DFT results

At the DFT-LDA level, ZnMnSe2 in No. 164 shows a total magnetic moment per atom of 1.21 μB/atom.